Within r2SCAN+rVV10, NaRuCl₅ (C2/c) is found to have a formation energy relative to the convex hull of 50 meV/atom, a cohesive energy per atom of 3.19 eV per atom and a crystallographic density D_x of 3.12 g/cc.